First-principles data

Formula; Symmetry; Theory; Absorptive part of the interband relative permittivity at 3 eV; Absorptive part of the interband relative permittivity at 5 eV
AgPtBr2F4; C2/m; DFT (r2SCAN); 4.7; 1.0